Within evGW@r2SCAN, CIn2N2O2 (space group P63/mmc, hexagonal) is found to have a calculated lowest direct bandgap of 3.872 eV.